Computed values

[r2SCAN] amorphous InGaZnO4, O atom (bonded to 1 In, 1 Ga and 2 Zn; 3.09 Å from the defect) at interstitial H (charge -1; as H on metal; nearest metals Zn at 1.6 Å, Zn at 1.8 Å, Ga at 2.6 Å, Zn at 2.7 Å and In at 3.2 Å) (remark: not checked against measurements; a learned potential made the glass; usually not the lowest form at this charge; without the cell's charged background, about 0.2 eV higher per unit of positive charge; with the core hole its sign may differ): initial-state O 1s binding-energy shift (relative to its element's mean in the defect-free film) = 0.58 eV, initial-state O 1s binding-energy shift (relative to the same atom without the defect) = -0.09 eV